Calculated properties

Calculations on the reaction O-H* + Hf(OtBu)4 → O-Hf(OtBu)3* + tBuOH (Hf(OtBu)4 = tetrakis(tert-butoxo)hafnium) at a full inhibitor layer of acetic acid (bound by AcOH + OH* → C2H3O2* + H2O; 3.4 per nm²), less one molecule per cell, on OH-terminated amorphous SiO2 (4.1 OH nm⁻²) (1.45 nm² cell, gas at 10 Pa) with transition-state theory on optB88-vdW//r2SCAN+rVV10 (remark: not checked against measurements; an unconfirmed saddle; one patch of a glass that a learned potential made; the separated products may be too high; the slab has a lower form; with estimated vibrations) yield a base-10 logarithm of the per-site net rate in s⁻¹ at 150 °C, assuming no competing reactions of 4.1, a base-10 logarithm of the per-site net rate in s⁻¹ at 250 °C, assuming no competing reactions of 4.0 and a base-10 logarithm of the per-site net rate in s⁻¹ at 350 °C, assuming no competing reactions of 3.5.